Compound  Space group  Case  Method  Remark  Result
amorphous InGaZnO4 of low density (5.24 g/cm³)  -  O atom (bonded to 1 In and 2 Ga; 3.04 Å from the defect) at interstitial H (charge -1; as a hydroxyl; nearest metals Ga at 2.5 Å, Zn at 2.5 Å, In at 2.7 Å, Zn at 3.0 Å and In at 3.1 Å)  LAK on r²SCAN geometries  such values missed their lab check; a learned potential made the glass; it may ionize in a larger cell; metals trap two of the electrons, and in HSE06 such forms are almost never as stable as charge +1; includes a lasting rearrangement of the glass  nuclear quadrupole coupling constant C_Q of ¹⁷O 5.09 MHz
an isolated pair of neutral F and Y atoms  -  lowest electronic state found, relative to the separate atoms  scalar-relativistic ωB97M-V  not checked against measurements  interatomic potential energy U(r) at r = 1 Å 47.70 eV; interatomic potential energy U(r) at r = 1.1 Å 27.53 eV; interatomic potential energy U(r) at r = 1.2 Å 14.82 eV; interatomic potential energy U(r) at r = 1.3 Å 6.482 eV; interatomic potential energy U(r) at r = 1.4 Å 0.969 eV; interatomic potential energy U(r) at r = 1.5 Å -2.603 eV
(100) face of Cu₂O with 5.6 bridging OH groups per square nanometer, as a model of natively oxidized copper, against amorphous SiO₂ with 4.1 OH groups per square nanometer  -  initial uptake of tricarbonyl(trimethylenemethane)ruthenium after the inhibitor aniline (100 Pa; a full layer wherever it stays), precursor supplied at 10 Pa  transition-state theory on optB88-vdW//r²SCAN+rVV10 (no better than guessing on published processes)  r2SCAN+rVV10 missed its lab check on sticking probabilities; first steps on ideal surfaces, not a film's selectivity; one patch of a glass that a learned potential made; the limits are for a further step that takes 1 s or no time; the reference surface relaxed to a lower form; the slab has a lower form; this approach missed its lab check on selectivity; uptake on oxidised Cu may be too low  lower limit of log10 of the uptake rate on oxidized Cu over that on SiO₂ at 250 °C -35.1; lower limit of log10 of the uptake rate on oxidized Cu over that on SiO₂ at 350 °C -29.3; log10(rox-Cu/r_SiO₂) upper bound (250 °C) -32.8; log10(rox-Cu/r_SiO₂) upper bound (350 °C) -25.4
substitutional nitrogen impurity (N_O) in amorphous In-Ga-Zn-O of composition In:Ga:Zn = 4:1:1  -  mean over sites, Fermi level at the conduction band minimum, against ½N₂ and ½O₂  HSE06 (relaxed in HSE06)  a learned potential made the glass; not checked against measurements, and a related check on crystals missed  defect formation energy E^f[X^q] for q = 0 4.77 eV; defect formation energy E^f[X^q] for q = -1 4.32 eV
rutile cell of 8 TiO₂ formula units with 1 Ti replaced with Ba and 1 O atom removed  -  lowest-energy configuration found, relaxed to zero stress, space group Cm, parent rutile axes with a ≤ b  DFT (PBEsol)  not checked against measurements; the rutile cell is partly reconstructed  lattice parameter a 5.049 Å; b-axis length 5.049 Å; c-axis lattice constant 2.979 Å; volume per formula unit 37.02 Å3; largest cell-angle deviation Δθ_max from 90° 12.6 deg
Ge-O bond rupture in the SiGe-oxide model cluster Ge(OH)₃-OSi(OH)₃ by the F⁻ anion in aqueous media  -  3 additional explicit water molecules, 1 M etchant, associative mechanism  ωB97M-V/SMD//B3LYP-D4  this method missed its lab check  reactant complex (RC) electronic energy relative to infinitely separated reactants -91.3 kJ/mol; relative electronic energy of TS1 (Ge–F bond forming, separated reactants = 0) -79.3 kJ/mol; electronic energy of the intermediate (IM, adduct) relative to the separated-reactant asymptote -99.7 kJ/mol; relative electronic energy of TS2 (Ge-O scission, separated reactants as zero) -35.8 kJ/mol; ΔE_elec of the product complex vs. separated reactants -92.0 kJ/mol
Al–Ti co-doped polar o-phase Hf₀.₅Zr₀.₅O₂ (Pca2_1) with Al on 12.5% and Ti on 6.25% of cation sites, compensated by vacancies on 3.12% of O sites  -  zero pressure, one Hf₁₃Zr₁₃Al₄Ti₂O₆₂ SQS  HSE06 hybrid DFT  not checked against measurements; the polar phase is strongly distorted; a more distorted form of the stress-free polar phase is lower  calculated bandgap (counting any defect levels) 4.69 eV
amorphous sp²-bonded BN  -  one H2 molecule, at one cell's lowest site, centred 2.88 Å from the nearest atom of the undisturbed glass, closest contact H to N 2.68 Å  PBE0-D3(BJ) on r²SCAN+rVV10 geometries  not checked against measurements; the glass is a bond-switching model; for the intact gas, which may also react with the glass  solution energy (relative to the free gas, negative if bound) -0.14 eV
reaction Mo(C6H6)2* + O* → Mo(C6H6)* + cyclo[CH(O)CHCHCHCHCH]* on Mo(110)  -  -  harmonic transition-state theory on RPBE//rev-vdW-DF2  the path may rise further; only an estimate, as no saddle converged  log10(kf/s⁻¹) at 200 °C, per site at unit coverages -0.2; log10(kf/s⁻¹) at 300 °C, per site at unit coverages 1.9; log10(kf/s⁻¹) at 400 °C, per site at unit coverages 3.4; base-10 logarithm of the per-site reverse rate constant in s⁻¹ at 300 °C and unit coverages -1.4
IrSi  Pnma, No. 62  Nᵢ diffusion, ∥ [010], fastest axis  PBEsol + harmonic transition-state theory on rescaled r²SCAN geometries and vibrations  not checked against measurements; reaching this path from the most stable site may cost more  base-10 logarithm of the diffusivity D (m²/s) at 100 °C -21.3; base-10 logarithm of the diffusivity D (m²/s) at 400 °C -14.6; base-10 logarithm of the diffusivity D (m²/s) at 800 °C -11.5; activation energy for diffusion from the Arrhenius slope at 400 °C 1.12 eV; log₁₀[D₀/(m² s⁻¹)] at 400 °C -6.3
a-InGaZnO (In:Ga:Zn = 1:3:2)  -  O atom (bonded to 1 In and 2 Ga; 2.96 Å from the defect) at interstitial H (charge -1; as H on metal; nearest metals In at 1.8 Å, Zn at 2.0 Å, In at 2.8 Å, Ga at 2.9 Å and Zn at 3.2 Å)  r2SCAN meta-GGA  not checked against measurements; a learned potential made the glass; usually not the lowest form at this charge; without the cell's charged background, about 0.2 eV higher per unit of positive charge; with the core hole its sign may differ  initial-state O 1s core-level shift (CLS) from the mean O binding energy in the defect-free film 0.50 eV; defect-induced initial-state shift in the O 1s binding energy of the same atom -0.11 eV
the aqueous cleavage of the Ge-Cl bond of Ge(OH)3-Cl by HF  -  3 further explicit waters, etchant at 1 mol/L, associative path  ωB97M-V/SMD//B3LYP-D4  this method missed its lab check  electronic part (gas phase) of the Gibbs activation barrier at 25 °C -7.1 kJ/mol; continuum solvation contribution to the Gibbs energy of activation at 25 °C -20.6 kJ/mol; zero-point vibrational energy (ZPVE) contribution to the Gibbs energy of activation at 25 °C 6.6 kJ/mol; thermal enthalpy contribution to the Gibbs free energy of activation at 25 °C -2.8 kJ/mol; −TΔS‡ at 25 °C 56.7 kJ/mol
MoO₂Cl₂ on Ir(111) precovered with 0.25 ML O in fcc sites, (2×2) cell  -  undissociated, 0.98 molecules/nm²  vdW-DF2  not checked against measurements; a bond of the surface opens  adsorption energy (negative if bound) -1.39 eV
organosilicate glass (SiCOH) with 25% of the bridging O atoms replaced by CH₂ (Si₃₂C₁₆O₄₈H₃₂ supercell)  -  one Ar atom, at the diffusion bottleneck of one supercell, ring containing 11 Si, 3 C and 8 O, centred 0.89 Å from the nearest atom of the undistorted network, closest approach Ar···H 2.37 Å  transition-state theory on r²SCAN+rVV10  not checked against measurements; the glass is a bond-switching model; may hold only below about 10^5 Pa; uncertain by an order of magnitude or more; a real film may be far more permeable  log10 permeability coefficient (mol m⁻¹ s⁻¹ Pa⁻¹) for that cell at 25 °C, dilute gas -33.4
Rh  Fm-3m  free-standing 1.76 nm thick (111) film, 8 atomic layers, with 8 F atoms/nm² adsorbed in an ordered layer on the top face, 300 K, current along [1-21]  PBEsol on rescaled r²SCAN geometries  not checked against measurements  conductance per unit width in the ballistic limit 37.1 G₀/nm; ballistic Landauer conductance per cross-sectional area G/A 1.65 ×10¹⁵ S/m²; ratio of ballistic conductance per cross-sectional area to that of the bulk 0.709; σ/σ_bulk (same constant τ) 0.516
Ru(0001) with one hcp-bound O atom per four top-layer Ru atoms (2×2 periodicity)  -  O atom (bonded to C, and to Ru of the surface) of intact adsorbed EtCOOH, at a coverage of 0.99/nm²  PBEsol ΔSCF on r²SCAN+rVV10 geometries  its lab check passed, but had no case like this  Fermi-referenced O 1s XPS binding energy calibrated to a single measured peak 532.15 eV
dissociative (e, 2e) ionisation of an isolated Mn(allyl) molecule into a singly charged manganese cation and neutral allyl  -  -  ωB97M-V//ωB97X-D3(BJ)  not checked against measurements  thermochemical threshold at 0 K 8.43 eV
a-InGaZnO (In:Ga:Zn = 3:1:2)  -  In atom (bonded to 5 O; to 6 O without the defect; 2.56 Å from the defect) at an O vacancy (charge +2; the missing O was bonded to 3 In and 1 Zn; nearest metals In at 2.4 Å, In at 2.5 Å, In at 2.6 Å, Zn at 2.8 Å and In at 3.5 Å)  r2SCAN meta-GGA  not checked against measurements; a learned potential made the glass; without the cell's charged background, about 0.2 eV higher per unit of positive charge; with the core hole its sign may differ  initial-state In 1s core-level shift (CLS) from the mean In binding energy in the defect-free film 0.02 eV; defect-induced initial-state shift in the In 1s binding energy of the same atom 0.50 eV
C  Fd-3m  Cd on C's site, in the growth that favours it most, with chemical potentials relative to the elements of 0 eV for Cd and 0.12 eV for C  r²SCAN with HSE06 band edges  not converged with the cell's size; the defect may not keep this charge in a larger cell; an unsure finite-size correction; not checked against measurements  E_f(q = +3, EF = E_VBM) 14.63 eV
wurtzite-structure AlN containing 16.7 at.% calcium and 16.7 at.% titanium relative to total cations  -  (0001) thin film under +2% biaxial strain, one quasirandom Al₃₂Ca₈Ti₈N₄₈ supercell, monodomain state  r²SCAN+rVV10  not checked against measurements  stiffness coefficient C11 269 GPa; stiffness coefficient C12 118 GPa; stiffness coefficient C13 109 GPa; stiffness coefficient C33 205 GPa; stiffness coefficient C44 95 GPa
a-InGaZnO (In:Ga:Zn = 3:1:1)  -  Zn atom (neighbours O at 1.93, 2.08, 2.12 and 2.12 Å; H at 1.78 Å; nearest metal In at 3.08 Å; 1.78 Å from the defect) at an O vacancy holding two H (charge 0; as two H on metals; the missing O was bonded to 2 In and 2 Zn; nearest metals Zn at 1.9 Å, In at 2.2 Å, Zn at 2.5 Å, In at 2.5 Å and Zn at 3.0 Å)  r²SCAN ΔSCF  not checked against measurements; a learned potential made the glass  Zn 2p chemical shift in binding energy, referenced to the average of all Zn sites in the defect-free film 0.50 eV
clean C54-TiSi₂(001)  -  tricarbonyl(1,3-cyclohexadiene)ruthenium adsorbed, 1.57 nm² supercell  rev-vdW-DF2//r²SCAN+rVV10  not checked against measurements; includes a rearrangement of the surface; the adsorbed molecule has a nearly broken bond; the slab has a lower form  ΔE_ads for the molecularly adsorbed state (negative = stable) -2.98 eV
a-Al₂O₃ with 7.2 F/nm²  -  reaction F* + RuO4 → RuO4F* (bound by one of its O in the place of that F), 1.11 nm² supercell  rev-vdW-DF2//r²SCAN+rVV10  r2SCAN+rVV10 missed its lab check on barriers; one patch of a glass that a learned potential made; the slab has a lower form  activation energy from the adsorbed state 1.06 eV; transition-state energy referenced to the reactants at infinite separation 0.30 eV
bare NiSi(010), in the setting Pnma, whose b is the shortest axis  -  surface Si atom (bonded to 4 Ni and Si, and to Zn of the adsorbate; 0.2 Å above the adsorbate-free surface's top heavy atom; one of 2 alike) beside reacted ZnEt2 (split into C2H5Zn (on Ni and Si) and C2H5 (on Si)), coverage 0.44 per nm²  r²SCAN on r²SCAN+rVV10 geometries  the thin slab distorts; the surface is metastable, as it has a lower form; other products may be lower  ground-state Bader charge of Si 0.12 e; final-state partial charge on Si from Bader analysis, including the charge of the core hole -0.60 e; highest minus lowest initial-state Si 2p3/2 core-level shift (CLS) among like atoms 0.09 eV